Compound, System, Functional, Remark, log10(ν / s⁻¹) of the reaction out of the adsorbed state at 250 °C, log10(k/s⁻¹) from the adsorbed state at 250 °C
amorphous SiO2 film surface with an areal OH density of 4.1/nm², "reaction [C4H7O2]* + Hf(NMe2)4 → NMe2* + [C4H7O2]Hf(NMe2)3 (Hf(NMe2)4 = tetrakis(dimethylamido)hafnium) at a full inhibitor layer of butanoic acid (bound by nPrCOOH + OH* → C4H7O2* + H2O; 3.4 per nm²), less one molecule per cell,, A = 1.45 nm², P = 10 Pa", transition-state theory on r2SCAN+rVV10, not checked against measurements; a higher saddle may lie on the way; an unconfirmed saddle; one patch of a glass that a learned potential made; the slab has a lower form; with estimated vibrations, 13.1, 1.0
clean Ru(0001) surface, "reaction [C4H9S]* + Ti(NMe2)4 → NMe2* + [C4H9S]Ti(NMe2)3 (Ti(NMe2)4 = tetrakis(dimethylamido)titanium) at a full inhibitor layer of butanethiol (bound by BuSH → C4H9S* + ½ H2; 5.7 per nm²), A = 1.57 nm², P = 10 Pa", transition-state theory on r2SCAN+rVV10, "not checked against measurements; a structure isn't fully relaxed; a surface atom is drawn up, over an unknown barrier; an inhibitor lifts off the surface, over an unknown barrier; from a constrained structure, not a true saddle; with estimated vibrations", 8.1, -57.2
clean Mo(110) surface, "reaction [C4H10O3P]* + Mo(PhEt)2 → [C4H10O3P]Mo(PhEt)* + PhEt (Mo(PhEt)2 = bis(ethylbenzene)molybdenum) at a full inhibitor layer of butylphosphonic acid (bound by BuPO3H2 → PC4H10O3* + ½ H2; 5.9 per nm²), less one molecule per cell,, A = 1.54 nm², P = 10 Pa", transition-state theory on r2SCAN+rVV10, "not checked against measurements; from a constrained structure, not a true saddle; its electronic state is in doubt; the reference layer relaxed to a lower form; with estimated vibrations", 12.5, -37.2
a-Si3N4 surface bearing 4.3 NH2 groups and 4.3 NH groups per nm², "reaction Mo(CO)6 → MoC6O6(NH2)* (in which the surface's Si-N bond parts, with what it took from the surface in brackets) at a full inhibitor layer of butanal (bound by butanal → C4H8O*; 0.9 per nm²), A = 1.16 nm², P = 10 Pa", transition-state theory on r2SCAN+rVV10, "not checked against measurements; from a constrained structure, not a true saddle; its edge-sharing tetrahedra may be unusually reactive; one patch of a glass that a learned potential made; the slab has a lower form; with estimated vibrations", 12.2, -1.7
amorphous HfO2 film surface with an areal OH density of 6.7/nm², "reaction O-[C3H9Si]* + Hf(NMe2)4 → O-Hf(NMe2)3* + [C3H9Si]NMe2 (Hf(NMe2)4 = tetrakis(dimethylamido)hafnium) at a full inhibitor layer of hexamethyldisilazane (bound by SiMe3(NHSiMe3) + H* → SiC3H9* + SiC3H11N; 2.5 per nm²), less one molecule per cell,, A = 1.19 nm², P = 10 Pa", transition-state theory on r2SCAN+rVV10, "not checked against measurements; from a constrained structure, not a true saddle; one patch of a glass that a learned potential made; other bonds change too; with estimated vibrations", 7.5, -1.2
bare TiN(100) slab, "reaction Hf(NMe2)4 → C8H23HfN4* + H* (by C-H scission, on the surface's metal atoms; Hf(NMe2)4 = tetrakis(dimethylamido)hafnium) at a full inhibitor layer of butylphosphonic acid (bound by BuPO3H2 → PC4H10O3* + ½ H2; 5.6 per nm²), less one molecule per cell,, A = 1.78 nm², P = 10 Pa", transition-state theory on r2SCAN+rVV10, "not checked against measurements; from a constrained structure, not a true saddle; with estimated vibrations", 7.8, -25.4
clean W(110) surface, "reaction [C2H5O]* + Hf(NMe2)4 → NMe2* + [C2H5O]Hf(NMe2)3 (Hf(NMe2)4 = tetrakis(dimethylamido)hafnium) at a full inhibitor layer of ethanol (bound by EtOH → C2H5O* + ½ H2; 6.7 per nm²), less one molecule per cell,, A = 1.48 nm², P = 10 Pa", transition-state theory on r2SCAN+rVV10, "not checked against measurements; from a constrained structure, not a true saddle; the reference layer relaxed to a lower form; with estimated vibrations", 8.5, -21.7